compound; system; theory; remark; result
hydroxylated m-HfO₂(-111) with terminal and bridging OH coverages of 2.3 and 2.3 nm⁻²; N atom (bonded to 2 C) of intact adsorbed 1,2,4-triazole, coverage 0.76 per nm²; r2SCAN+rVV10; -; "shortest N-C bond distance 1.33 angstrom; max. N-C bond distance 1.34 angstrom; z − z(top heavy atom of the adsorbate-free surface) 2.7 angstrom"
amorphous SiO2 with 4.1 OH per nm²; "N atom (in C4H12NSi; bonded to 2 C and Si; accepting an H bond from O) of the adsorbed product of the step O-H* + SiH2(NEt2)2 → O-SiH2(NEt2)* + HNEt2, coverage 0.69 per nm²"; r2SCAN+rVV10; "one small patch, and a learned potential made the glass; the surface is metastable, as it has a lower form; the product may have lower forms"; "shortest N-C bond distance 1.48 angstrom; max. N-C bond distance 1.49 angstrom; N-Si bond distance 1.76 angstrom; H···A hydrogen-bond length (accepted from O) 1.66 angstrom; z − z(top heavy atom of the adsorbate-free surface) 0.3 angstrom"